crystal  case  method  remark  O-H bond length (charge state +3) [Å]  harmonic O-H stretch wavenumber (charge state +3) [cm-1]  anharmonic O-H stretch wavenumber (charge state +3) [cm-1]  harmonic O-D stretch wavenumber (charge state +3) [cm-1]  anharmonic O-D stretch wavenumber (charge state +3) [cm-1]
near-interface O vacancy with incorporated NH in model 2 of the a-SiO$_2$/a-InGaZnO$_4$ stack  2.3 Å into the amorphous InGaZnO4 from interface 1  r2SCAN  one site in one model; the passivant doesn't stay bonded at the defect; this method missed its lab check  0.967  3695  3506  2690  2589